We ran MACE-MPA-0 (machine-learned potential) on the (11-20) surface of ZrSiC2 [P63mc] (6.6 Å film) and found that its surface formation energy is 0.8 J/m2.
We ran MACE-MPA-0+D3(BJ) (machine-learned potential) on the (11-20) surface plane of InAlO3 [#161] (10.3 Å slab) and found that its surface formation energy is 1.6 J/m2.
We ran vdW-DF2 on the (0001) surface plane of TiTa2 [#164] (11.3 Å slab) (remark: doubtful: it includes the strain energy of another functional's geometry) and found that its surface formation energy is 2.5 J/m2.
When the (001) surface plane of palladium monosilicide [#59] (5.0 Å slab) is calculated with PBEsol, the surface formation energy is 1.3 J/m2.
When the (001) surface plane of Rb2CaH4 [#139] (7.3 Å slab) is calculated with LDA (remark: doubtful: it includes the strain energy of another functional's geometry), the surface formation energy is 0.3 J/m2.
We ran PET-MAD-S 1.6 (machine-learned potential) on the (100) surface plane of tin antimonide [#123] (12.4 Å slab) and found that its surface formation energy is 0.3 J/m2.
We ran PBE on the (001) surface plane of thenardite (disodium sulfate) [#70] (15.4 Å slab) (remark: doubtful: it includes the strain energy of another functional's geometry) and found that its surface formation energy is 0.3 J/m2.
We ran PBEsol on the (110) surface plane of TaRu2Al [#123] (8.7 Å slab) and found that its surface formation energy is 2.7 J/m2.